First-principles data

The reaction NiCp2 → C10H9Ni* + H* (by C-H scission; NiCp2 = bis(cyclopentadienyl)nickel) at a full inhibitor layer of (dimethylamino)trimethylsilane (bound by SiMe3(NMe2) → SiC5H14N* + ½ H2; 1.9 per nm²) on clean ruthenium (0001) surface (1.57 nm² surface unit cell) was studied in r2SCAN+rVV10 (remark: the inhibitors move aside, over an unknown barrier), where its QTAIM charge of the reacting Ru atom at the transition state equals 0.10 e, its QTAIM charge of the reacting C atom at the transition state equals -0.29 e and its QTAIM charge of the reacting H atom at the transition state equals -0.05 e.